Calculated properties

Within DFT-PBE, SrGe2 in P-3m1 is found to have a density of 4.96 g/cm³, an energy above competing phases of -37 meV/atom, a cohesive energy of 3.52 eV/atom and a states at Fermi level of 0.14 per eV per atom.
Within r²SCAN+rVV10, the (001) face of AcBO3 in P21/m is found to have a surface energy of 0.84 J/m².
GeO2, doped with 10^15 cm⁻³ Ga, grown at 1100 °C with anion share 1 was studied in our DFT code (r²SCAN), where its Fermi level at 300 K equals 0.275 eV and its log10 of the solubility per cm³ equals 20.53.
Within DFT-r2SCAN, BaTh2N3 in P-3m1 is found to have a magnetic moment of 0.00 μB per atom.
RbGeBr3 in Cc was studied in DFT-HSE06, where its computed band gap equals 2.01 eV. Experimentally, RbGeBr3 (perovskite) has a band gap of 2.74 eV.
Within DFT-r2SCAN, YNi4In in F-43m (species: O2) is found to have an energy given off on taking up O2 of 10.66 eV per molecule and a mass that the first step takes up as O2 of 2.2 %.
1.4 µm of InP, doped to 1.5e16 cm⁻³ was studied in VASP (mBJ), where its breakdown voltage equals 63.3 V, its log10 of the tunnelling current at breakdown equals -15.6 A/cm², its electrons' ionisation threshold equals 3.29 eV, its electrons' drift velocity at breakdown equals 0.545 10⁷ cm/s and its field at which holes ionise 10⁴ times per cm equals 0.437 MV/cm.
KPb2Cl5 in I4/mcm was studied in r²SCAN+rVV10, where its computed band gap equals 4.08 eV. In the lab, KPb2Cl5 (monoclinic, P21/c) shows a band gap of 4.79 eV.
TiOBr2 in C2/m was studied in HSE06+D3, where its computed least direct gap equals 2.49 eV and its density equals 4.42 g/cm³. Experiment gives TiOBr2 (phase not stated) a density of 3.42 g/cm³ (293 K).
Within DFT-HSE06, RaZnOSe in Cmcm is found to have a computed band gap of 2.68 eV.
ZnBe2O3 in Cc was studied in DFT-r2SCAN, where its bulk modulus equals 191 GPa.
Within DFT-r2SCAN, Ac8(AsO3)7(AsO4) in P1 is found to have a formation energy of -2.67 eV per atom.
Within DFT-PBEsol, LaCuAs2 in P4/nmm is found to have a computed band gap of 0.00 eV.
Within DFT-r2SCAN, Li6SnGe2O9 in C2 is found to have a density of 4.64 g/cm³, an energy above competing phases of 10 meV/atom and a cohesive energy of 4.66 eV/atom.
BP with Be impurities at 10^18 cm⁻³, grown at 1100 °C under conditions corresponding to 0.7 on a scale from anion-poor (0) to anion-rich (1) was studied in our DFT code (r²SCAN) (remark: in holes, at the solubility limit), where its log10 of the doping limit per cm³ equals 18.62.
Within VASP (PBEsol with hybrid band edges), (GaP)_(1−x)(GaAs)_x with x = 10% (Be doping 10^19.9 cm⁻³, Te co-doping 10^19.5 cm⁻³, growth temp. 1000 °C, anion share 0.65) is found to have a log10 of the holes per cm³ of 19.47, a log10 of the solubility per cm³ of 19.75 and a supersaturation of 0.0769 eV.
Within our DFT code (PBE-D4), Be ZIF with CH3 at position 2 and Cl at 4 and 5 is found to have a refractive index of 1.527, a static permittivity of 2.61 and a largest sphere that fits of 8.24 Å.
Within DFT-r2SCAN, HfNF in Fddd is found to have a formation energy of -2.81 eV per atom.
Within DFT-PBE, CsCl-type VTc is found to have a formation energy of -0.37 eV per atom.
Within our DFT code (r²SCAN), TiC on 3 nm HfO2 and 0.7 nm SiO2, oxygen plane with 3 vacant, contact plane with 4 vacant, second plane with 2 O is found to have a threshold voltage of 0.146 V, a log10 of the gate leakage of -8.53 A/cm², a channel charge of 6.98 10¹²/cm² and an effective work function of 4.37 eV.
alpha-quartz SiO2 in P3221 was studied in DFT-r2SCAN, where its formation energy equals -3.02 eV per atom. When SiO2 (P3221) is measured, the formation enthalpy is -217 kcal/mol (α-quartz).
Within r²SCAN+rVV10, the (110) face of Ca3Ir4Ge4 in I-43m (different surface termination) is found to have a work function of 3.22 eV.
ZrSn3O8 in P2 was studied in an optimally tuned hybrid (PBE-based), where its tuned share of exact exchange at short range equals 25.3 % and its spread of the Wannier function that it's tuned on equals 0.92 Å².
Within DFT-r2SCAN, BiZr2F11 in Ibam is found to have a hole self-trapping energy of 1.30 eV and a depth of the self-trapped hole's level of 4.13 eV.
The (111) face of Sc3ZnO in Pm-3m was studied in DFT-r2SCAN, where its surface energy equals 1.57 J/m².
Within VASP (PBE), P impurity in strained Si(001) under As (ε = +0.7%, Δμ_As = −0.2 eV) is found to have a clearing potential of -0.862 eV, a distance to a phase boundary of 0.66 eV and a segregation energy of -0.521 eV.
HgVO3 in P-1 was studied in r²SCAN+rVV10, where its magnetic moment equals 0.00 μB per atom.
Within RPBE, the (001) face of UAu2Pb in I4/mmm is found to have an adsorption energy of H by RPBE of 0.18 eV, an adsorption energy of CO by RPBE of -0.84 eV and an adsorption energy of H less that of CO by RPBE of 1.01 eV.
Cu2O with Li impurities at 10^18.5 cm⁻³, grown at 1100 °C under conditions corresponding to 1 on a scale from anion-poor (0) to anion-rich (1) was studied in our DFT code (r²SCAN), where its acceptor level equals 0.145 eV.
The (010) surface of BiSb3O4F12 in P1 was studied in r²SCAN+rVV10, where its semilocal ionisation energy equals 10.05 eV and its semilocal electron affinity equals 7.70 eV.
Within the free ion's multiplets, CeRh6Si4 in P-6m2 is found to have a free f ion's effective moment at 300 K of 2.6 μB.
The (0001) face of ScAs2Te2 in R-3m was studied in r²SCAN+rVV10, where its surface energy equals 0.27 J/m².